HSE06 ΔSCF on r2SCAN+rVV10 geometries predicts that a surface Ga atom (bonded to H and 3 O; 1.9 Å below the adsorbate-free surface's top heavy atom) beside reacted trisilylamine (split into H8NSi3 (on O and Zn) and H (on Ga)) on bare amorphous InGaZnO4 (coverage 0.86 per nm²) (remark: its lab check passed, but had no case like this; one small patch, and a learned potential made the glass; other products may be lower) has a XPS chemical shift of Ga 2p3/2 from the substrate component of -0.10 eV.

HSE06 predicts that silicon-site iridium (IrSi) in low quartz (silica) (charge +2, spin 1/2, about C2 symmetry, nucleus: O with 2 Si at 1.59 to 1.64 Å, 3.36 Å from the atom with the most spin, mean of 2 alike) has a smallest-magnitude principal value of the ¹⁷O hyperfine tensor of 0.94 MHz, a ¹⁷O principal hyperfine coupling constant (middle by magnitude) of 1.07 MHz, a principal component of A(¹⁷O) with the largest absolute value of -3.17 MHz and a core-polarisation term of the isotropic ¹⁷O HFCC of 0.91 MHz.